{"compound": "Sn substituting for one Ir atom 4.6 Å beneath the stepped Ir(211) surface", "method": "r²SCAN+rVV10 on rescaled rev-vdW-DF2 geometries", "remark": "the same calculation in rev-vdW-DF2 missed its lab check on pure metals", "impurity formation energy E_form for Sn in place of Ir, relative to the elemental solids α-Sn and Ir [eV]": 0.68}
{"compound": "O in place of one Cu atom 5.4 Å below the Cu(100) surface", "system": "O relaxes off the site", "method": "BEEF-vdW on rescaled rev-vdW-DF2 geometries", "remark": "the same calculation in rev-vdW-DF2 missed its lab check on pure metals", "E_sub (O from H2O(g) − H2(g), Cu to Cu(s)) [eV]": 2.57}
{"compound": "C-doped Rh(110) (one substitutional C in the topmost layer)", "system": "off-site relaxation of C", "method": "r²SCAN+rVV10 on rescaled rev-vdW-DF2 geometries", "remark": "the same calculation in rev-vdW-DF2 missed its lab check on pure metals", "substitutional defect formation energy (μ_C from gaseous CH4 minus 2 H2, μ_Rh from bulk solid Rh) [eV]": 1.99, "E_segr from a like site at 5.2 Å depth to this site (negative if exothermic) [eV]": -1.53}
{"compound": "N in place of one Ni atom 5.0 Å below the Ni/Si-terminated NiSi(010) surface", "system": "axes b < a < c, N relaxes off the site", "method": "r²SCAN+rVV10 on rescaled rev-vdW-DF2 geometries", "remark": "the same calculation in rev-vdW-DF2 missed its lab check on pure metals", "substitution energy ΔE_sub (N source: NH3 gas minus 3/2 H2, Ni sink: bulk ferromagnetic Ni) [eV]": 2.93}